Simulation summary

According to RPBE on rescaled PBEsol geometries, the B step (close-packed, with a triangular microfacet) on the (111) surface of NiSi₂ (fluorite structure, unreconstructed, terrace ending in a whole Si-Ni-Si layer, one layer high, from the vicinal (553) surface with terraces 14.3 Å wide, second lowest-energy edge termination in PBEsol at midway chemical potentials, whose least coordinated atom is Ni with 4 neighbours, with 1 fewer Si atom per period than the crystal and its terraces would have) (remark: rough, as it depends on the slab's thickness; such dipoles came out smaller than the few measured ones) has a step dipole moment per repeat unit (positive when it reduces the work function) of -0.067 D.

According to RPBE on rescaled PBEsol geometries, the step along [001] on the (110) surface of Cu (Fm-3m) (unreconstructed, one layer high, from the vicinal (320) surface with terraces 6.3 Å wide) (remark: rough, as it depends on the slab's thickness; such dipoles came out smaller than the few measured ones) has a step dipole moment per repeat unit (positive when it reduces the work function) of 0.032 D.

At the LDA on rescaled PBEsol geometries level, the open step along [11-2] on the (111) surface of CoSi₂ (cubic fluorite, unreconstructed, terrace termination: full Si-Co-Si layer, step height: one layer, vicinal plane: (132), terrace width: 7.5 Å, edge: second lowest in PBEsol energy at midpoint μ, least coordinated edge atom: Si (CN 5), edge composition: stoichiometric) (remark: such dipoles came out smaller than the few measured ones) shows a step dipole moment per repeat unit (positive when it reduces the work function) of 0.258 D.

At the PBEsol level, the step along [011] on the Al-ended (100) surface of RuAl (Pm3̄m, no. 221) (one-layer steps separated by 12.6 Å terraces on vicinal (6 1̄ 1), unreconstructed and stoichiometric, minimum-energy edge termination in PBEsol with chemical potentials halfway between their limits, edge atom with fewest neighbors is Al with 6) (remark: such dipoles came out smaller than the few measured ones) shows a step dipole moment per repeat unit (positive when it reduces the work function) of -0.717 D.

At the r²SCAN+rVV10 on rescaled PBEsol geometries level, the step along [-12-10] (that of faces tilted towards (0001)) on the (10-11) surface of Ru (P6₃/mmc, no. 194) (vicinal surface: (303̄4), unreconstructed, step height: one layer, terrace width: 15.6 Å, terrace termination: short d12, edge termination: lowest PBEsol energy, min. CN: 7 (Ru)) (remark: such dipoles came out smaller than the few measured ones) shows a step dipole moment per repeat unit (positive when it reduces the work function) of 0.187 D.

At the RPBE on rescaled PBEsol geometries level, the step along [1-10] on the (110) surface of NiAl (Pm3̄m, no. 221) (unreconstructed monolayer-high step on vicinal (4 4 1̄) with 11.4 Å wide terraces, second most favorable edge termination in PBEsol at the midpoint of the chemical potential range, 7-fold Ni as its least coordinated atom, Al-deficient by 0.5 atoms per step repeat compared with bulk plus terraces) (remark: such dipoles came out smaller than the few measured ones) shows a step dipole moment per repeat unit (positive when it reduces the work function) of 0.118 D.

At the LDA on rescaled PBEsol geometries level, the step along [1-11] on the (110) surface of MoSi₂ (C11b structure, unreconstructed, one layer high, from the vicinal (2 1 -1) surface with terraces 5.9 Å wide, lowest-energy edge termination in PBEsol at midway chemical potentials, whose least coordinated atom is Si with 5 neighbours, stoichiometric) (remark: such dipoles came out smaller than the few measured ones) shows a step dipole moment per repeat unit (positive when it reduces the work function) of -0.194 D.

At the PBEsol level, the step along [011] on the (100) surface of Al (Fm3̄m, no. 225) (no reconstruction, monolayer-high, from the (11 1̄ 1) vicinal surface with 15.6 Å wide terraces) (remark: such dipoles came out smaller than the few measured ones) shows a step dipole moment per repeat unit (positive when it reduces the work function) of 0.069 D.

According to RPBE on rescaled PBEsol geometries, the step along [010] on the (100) surface of TiN (Fm3̄m, no. 225) (no reconstruction, monolayer-high, from the (601) vicinal surface with 12.6 Å wide terraces) (remark: rough, as it depends on the slab's thickness; such dipoles came out smaller than the few measured ones) has a step dipole moment per repeat unit (positive when it reduces the work function) of 0.002 D.